DFT results

Pd5Cu (P-6m2, #187)
functional: PBEsol+SOC
density of states N(E) averaged over approximately EF ± 0.2 eV: 1.683 states/eV per atom

Co2CuAl (P4/mmm, #123)
functional: r2SCAN+SOC
density of states N(E) averaged over approximately EF ± 0.2 eV: 0.666 states/eV per atom
maximum local spin moment: 1.169 μB
largest absolute orbital contribution to an atom's magnetic moment: 0.053 μB

Co2Fe (I4/mcm, #140)
functional: HSE06 hybrid DFT
density of states N(E) averaged over approximately EF ± 0.2 eV: 0.332 states/eV per atom
spin polarisation of the electronic states near the Fermi level: -41.26 %
maximum local spin moment: 2.911 μB

Ca3Au2AgTl3 (P-62m, #189), +3% biaxial strain in (0001), no Poisson relaxation
functional: TM
remark: doubtful
density of states N(E) averaged over approximately EF ± 0.2 eV: 0.545 states/eV per atom

AgCu (P21/m), -1.5% uniaxial strain along [001]
functional: GGA-PBEsol
density of states N(E) averaged over approximately EF ± 0.2 eV: 0.311 states/eV per atom
energy relative to the unstrained structure: 0.860 meV per atom
stress along the uniaxial loading direction (positive for tension): -1.156 GPa

Ti2CrAg (P4/mmm), on the lattice of Zr2CrAg
functional: revTPSS
density of states N(E) averaged over approximately EF ± 0.2 eV: 1.042 states/eV per atom

Ti2CrN (P6_3/mmc, #194)
functional: optPBE-vdW
density of states N(E) averaged over approximately EF ± 0.2 eV: 0.856 states/eV per atom
spin polarisation of the electronic states near the Fermi level: -0.55 %
maximum local spin moment: 2.175 μB

Sc4AsS4 (C2/m, #12), +4.5% [100] uniaxial strain, lateral dimensions fixed
functional: r2SCAN meta-GGA
density of states N(E) averaged over approximately EF ± 0.2 eV: 0.288 states/eV per atom
energy relative to the unstrained structure: 15.20 meV per atom
stress along the uniaxial loading direction (positive for tension): 5.104 GPa

MgTaPdAu (P4mm, #99)
functional: DFT-LDA
density of states N(E) averaged over approximately EF ± 0.2 eV: 0.613 states/eV per atom
avg. Fermi velocity vF: 5.226 10⁵ m/s

IrSi2 (Fm-3m, #225)
functional: GGA-PBEsol
density of states N(E) averaged over approximately EF ± 0.2 eV: 0.321 states/eV per atom
avg. Fermi velocity vF: 8.249 10⁵ m/s
G_VRH: 25.31 GPa
VRH Young's modulus: 72.81 GPa
elastic modulus C11: 215.6 GPa
elastic modulus C12: 187.0 GPa

Mg3Y4Ag (P4/mmm), -0.5% biaxial strain in the (110) plane
functional: MS-B86bl
density of states N(E) averaged over approximately EF ± 0.2 eV: 0.999 states/eV per atom

Ti3Au5 (P4/mmm, #123)
functional: GGA-PBEsol
remark: doubtful: the run may have ended in a false, metastable or unconverged electronic or spin state
density of states N(E) averaged over approximately EF ± 0.2 eV: 0.926 states/eV per atom
maximum local spin moment: 0.000 μB

AgCu4NiSn2 (Pm, #6), +2% biaxial strain in (010), no Poisson relaxation
functional: GGA-PBEsol
density of states N(E) averaged over approximately EF ± 0.2 eV: 0.401 states/eV per atom
energy relative to the unstrained structure: 8.535 meV per atom
average in-plane normal stress (+ tensile, − compressive): 4.738 GPa

Hf2Fe2RhPdAl2 (P-4m2, #115)
functional: HSE06 hybrid DFT
density of states N(E) averaged over approximately EF ± 0.2 eV: 0.137 states/eV per atom
spin polarisation of the electronic states near the Fermi level: 99.33 %
maximum local spin moment: 1.227 μB

PtRhNiAl3 (P4mm), -2.4% uniaxial strain along [110]
functional: r2SCAN+rVV10
density of states N(E) averaged over approximately EF ± 0.2 eV: 0.308 states/eV per atom
energy relative to the unstrained structure: 3.852 meV per atom
stress along the uniaxial loading direction (positive for tension): -4.065 GPa

BaVNiP2 (I-4m2, #119), biaxial ε∥ = +2%, (001) plane
functional: SCAN
density of states N(E) averaged over approximately EF ± 0.2 eV: 0.301 states/eV per atom
spin polarisation of the electronic states near the Fermi level: 60.61 %
maximum local spin moment: 1.302 μB

ordered Ta1.5Nb1.5W (Imm2, #44)
functional: r2SCAN meta-GGA
density of states N(E) averaged over approximately EF ± 0.2 eV: 1.039 states/eV per atom

Ni5GaP (P4/mmm, #123), biaxial ε∥ = +0.8%, (100) plane
functional: SCAN+rVV10
density of states N(E) averaged over approximately EF ± 0.2 eV: 0.175 states/eV per atom

Cd2Hg2SeTe3 (R-3m)
functional: GGA-PBEsol
remark: doubtful
density of states N(E) averaged over approximately EF ± 0.2 eV: 0.529 states/eV per atom

Ag3Au3Sn2 (R3m, #160), at the lattice parameters of Ag3Cu3Sn2
functional: GGA-PBEsol
density of states N(E) averaged over approximately EF ± 0.2 eV: 0.246 states/eV per atom

MnAu2Sn (Fm-3m)
functional: PBEsol+SOC
density of states N(E) averaged over approximately EF ± 0.2 eV: 0.335 states/eV per atom
maximum local spin moment: 3.895 μB
largest absolute orbital contribution to an atom's magnetic moment: 0.014 μB

MoCr2Ge (Ama2, #40), P = 3 GPa
functional: revTPSS
density of states N(E) averaged over approximately EF ± 0.2 eV: 0.694 states/eV per atom

NiGe3S4 (Pmmm, #47)
functional: r2SCAN meta-GGA
density of states N(E) averaged over approximately EF ± 0.2 eV: 0.250 states/eV per atom
spin polarisation of the electronic states near the Fermi level: -27.60 %
maximum local spin moment: 1.233 μB

MoPt3Cu2 (P4/mmm), +1% biaxial strain in the (001) plane
functional: HSE06 hybrid DFT
density of states N(E) averaged over approximately EF ± 0.2 eV: 0.434 states/eV per atom